Simulation summary

monoclinic ordered Mg₀.₅Cd₀.₂₅Zn₀.₂₅S (#12); DFT (r2SCAN); energy of formation -1.16 eV/atom
orthorhombic NbWMo₆ (#47), 1:1 superlattice; optB88-vdW; energy of formation -0.05 eV/atom
monoclinic TiW₂VC₂ (#6); DFT (PBE); energy of formation -0.42 eV/atom
wolframite-type ScNbO4 (P2/c); DFT (PBE) (remark: doubtful: it includes the strain energy of another functional's geometry); energy of formation -3.04 eV/atom